Compound	Space group	Case	Method	Result
monoclinic La2PdSi3	#5	-	HSE06	DOS within ~0.4 eV of EF 0.344 states/eV per atom
BaCaBi2O4I2	Amm2	+3% biaxial strain in the (001) plane	HSEsol	calculated direct band gap 3.897 eV
Mg3ZnSe4	Amm2	+2% biaxial strain in the (010) plane, other dimensions held	PBEsol	total (electronic + ionic) dielectric constant 8.1
cubic Sc3FeO	#221	-0.5% biaxial strain in the (111) plane	r2SCAN	volume per atom 16.4 A^3/atom
orthorhombic In2NSb	#26	-	PBEsol+D3(BJ)	DOS within ~0.2 eV of EF 0.241 states/eV per atom
tetragonal AlBAs2	#115	-1% biaxial strain in the (001) plane	r2SCAN	strain perpendicular to the (001) plane 0.615 %
orthorhombic AgPSe	#62	-	PBEsol	lowest Γ-point phonon frequency excluding acoustic modes (imaginary reported as negative) -64.02 1/cm
hexagonal ZrNiSi	#186	-	PBEsol	calculated density 6.603 g/cm3; ⟨dNN⟩ 2.445 Å; lattice parameter a 3.999 Å; lattice parameter c 6.464 Å; avg. NN distance at the Zr site (14 neighbors) 2.888 Å